Task: estimate the r2SCAN result for an O atom (bonded to 2 In and 1 Ga; 3.02 Å from the defect) at interstitial H (charge -1; as a hydroxyl; nearest metals Ga at 2.4 Å, In at 2.6 Å, Ga at 2.7 Å, Zn at 2.8 Å and In at 3.3 Å) in amorphous InGaZnO4 (remark: not checked against measurements; a learned potential made the glass; it may ionize in a larger cell; metals trap two of the electrons, and in HSE06 such forms are almost never as stable as charge +1; without the cell's charged background, about 0.2 eV higher per unit of positive charge; with the core hole its sign may differ).
Answer: initial-state O 1s core-level shift (CLS) from the mean O binding energy in the defect-free film -0.32 eV and defect-induced initial-state shift in the O 1s binding energy of the same atom 0.02 eV